{"formula": "⅓ Br + ⅓ CN + ⅓ OH on Si(111)", "xc": "PBEsol", "remark": "counted from the hydrogen-terminated face", "added surface stress [N/m]": -0.0772}
{"formula": "2:1 CN:Cl mixed monolayer on the carbon face of cubic (3C) SiC(111)", "xc": "PBEsol", "remark": "counted from the hydrogen-terminated face", "added surface stress [N/m]": -2.51}
{"formula": "Si(111) surface with 2/3 ML of H and 1/3 ML of I at a strain of +3%", "xc": "Our DFT code (LDA)", "remark": "counted from the hydrogen-terminated face", "added surface stress [N/m]": 0.137}
{"formula": "⅔ Br + ⅓ Cl on the Si face of 3C-SiC(111) at −2% strain", "xc": "Our DFT code (LDA)", "remark": "counted from the hydrogen-terminated face", "added surface stress [N/m]": -8.81}
{"formula": "mixed P/CN-terminated Si(111) (P:CN = 2:1)", "xc": "PBEsol", "remark": "counted from the hydrogen-terminated face", "added surface stress [N/m]": 3.75}
{"formula": "(2/3 CN + 1/3 CCH)/3C-SiC(111) (C face, ε = −1%)", "xc": "PBEsol", "remark": "counted from the hydrogen-terminated face", "added surface stress [N/m]": -2.76}
{"formula": "⅓ Br + ⅓ F + ⅓ N on Ge(111)", "xc": "PBEsol", "remark": "counted from the hydrogen-terminated face", "added surface stress [N/m]": 3.40}
{"formula": "⅓ H + ⅓ I + ⅓ OH on Si(111) at −2% strain", "xc": "VASP (PBE)", "remark": "counted from the hydrogen-terminated face", "added surface stress [N/m]": -0.0317}
{"formula": "⅓ CH3 + ⅓ OH + ⅓ SiH3 on Si(111) at −1% strain", "xc": "Our DFT code (LDA)", "remark": "counted from the hydrogen-terminated face", "added surface stress [N/m]": 0.200}
{"formula": "1:1:1 F/H/OLi-terminated Si(111) surface (ε = +3%)", "xc": "Our DFT code (LDA)", "remark": "counted from the hydrogen-terminated face", "added surface stress [N/m]": 0.0591}
{"formula": "diamond (111) with mixed F/H/N termination (1/3 ML each) under −1% strain", "xc": "Our DFT code (LDA)", "remark": "counted from the hydrogen-terminated face", "added surface stress [N/m]": 5.66}
{"formula": "⅓ CN + ⅓ H + ⅓ SiH3 on the C face of 3C-SiC(111) at +2.2% strain", "xc": "PBEsol", "remark": "counted from the hydrogen-terminated face", "added surface stress [N/m]": -0.749}
{"formula": "CH3/Cl/SiH3-terminated Si(111) (1:1:1) at a strain of −1%", "xc": "Our DFT code (LDA)", "remark": "counted from the hydrogen-terminated face", "added surface stress [N/m]": -0.125}